tetragonal CrNi8Re (space group P4/m); GGA-PBEsol; bulk modulus 263 GPa